Calculated properties

Th2Rh2Cd [P4/mbm, no. 127] | rev-vdW-DF2 | net spin moment: 0.00 μ_B/atom
YRuB2 [Pnma, no. 62] | linear response in r²SCAN | λ: 1.14
CaSn4Te5 [I4/mmm, no. 139] | HSE06 | theoretical minimum vertical gap between the valence and conduction bands: 0.53 eV | theoretical energy gap including spin-orbit interaction: 0.32 eV
MnTi2F9 [P-3m1, no. 164] | r²SCAN+U | average volume per atom: 15.5 Å³/atom
ZrAsTe [Immm, no. 71] | r²SCAN+rVV10 (remark: without scattering by electrons; metallic, and in good metals electrons carry most of the heat; the lattice part leaves out scattering by electrons, so may be too high) | lattice thermal conductivity along the a axis at room temperature from the Boltzmann transport equation with r2SCAN: 15.26 W/mK | phonon thermal conductivity along b at room temperature from r²SCAN Boltzmann transport calculations: 7.35 W/mK | c-axis κ_lat at room temperature from first-principles Boltzmann transport (r²SCAN): 8.76 W/mK | average LTC at room temperature excluding isotope scattering, from r2SCAN Boltzmann transport calculations: 10.88 W/mK | lattice thermal conductivity along the most conductive direction at room temperature (BTE, r2SCAN): 15.26 W/mK
Sb3Se4 (0001) surface [R-3m, no. 166] | r²SCAN+rVV10 | WF: 4.60 eV
InSe (101) surface [I4/mmm, no. 139] | r²SCAN+rVV10 | surface formation energy: 0.40 J/m^2
CuCdAlS3 [Cm] | r²SCAN | ρ: 4.05 g/cm³ | formation energy with respect to competing phases: 28 meV atom⁻¹ | cohesive energy: 3.79 eV atom⁻¹
ScAsO3 [Pnma, no. 62] | HSE06 | formation energy: -2.37 eV atom⁻¹
Mg3MoO6 [R-3, no. 148] | a calculation of effective masses (r²SCAN on HSE06's structure, without spin-orbit coupling) | vertical energy spacing from the valence band edge to the next band below: 0.31 eV
Cu2NiO3 [Pmmn] | r²SCAN | theoretical minimum vertical gap between the valence and conduction bands: 1.16 eV
Ga3SiCN3 [Pm] | HSE06 | theoretical minimum vertical gap between the valence and conduction bands: 3.85 eV
BaPdSb2 [Cmcm, no. 63] | r²SCAN | frequency of the highest optical mode at q = 0 neglecting LO–TO splitting: 158 cm^-1 | frequency of the lowest-lying optical mode: 44 cm^-1 | ν(Ba) for oscillation in unison with its own images: 79.3 cm^-1
LiZr2S4 (111) surface [Fd-3m, no. 227] | r²SCAN+rVV10 | WF: 4.14 eV
Cu2MgSiSeS3 [Cm, no. 8] | r²SCAN | average volume per atom: 19.4 Å³/atom
KYGeS4 [P21, no. 4] | r²SCAN | formation energy: -1.46 eV atom⁻¹